Computed values

PBE0 run on chalcopyrite ZnSnAs2 (I-42d) finished: lattice parameter a = 5.878 Å, c-axis lattice parameter = 11.771 Å; vs expt.: a = 5.851, c = 11.704 Å (chalcopyrite, 298 K)
optB86b-vdW run on Rb₂CuVS₄ (Fddd) finished: computed electronic band gap = 1.26 eV